[r2SCAN+rVV10] bilayer of α-In2Se3-type In2S3 (fourfold side up) on α-In2Se3-type In2S3 (fourfold side down) midway between AbBcA BaCcB and AbBcA CbAaC stacking, at 2 GPa vertical pressure, sites listed from the bottom up, capitals for anions (remark: not checked against measurements; a layer's own planes slip at some shifts, so it may keep its form only by symmetry): energy (enthalpy) relative to AbBcA BaCcB stacking = 43.04 meV per unit cell, interlayer spacing between the facing atomic planes = 2.845 Å